DFT results

Bi on Ta's site in amorphous Ta50C25N25, mean over sites
functional: PBEsol on r2SCAN geometries
remark: not checked against measurements; a learned potential made the glass; only 1 site gave a value; sites were chosen for an easy hop of the host's atom
E$_{m}$ into a neighbouring V_Ta: 0.14 eV

substitutional Be on the Ta site in amorphous Ta$_{4}$N, mean over sites
functional: r²SCAN
remark: not checked against measurements; a learned potential made the glass; sites were chosen for an easy hop of the host's atom
E$_{m}$ into a neighbouring V_Ta: 0.72 eV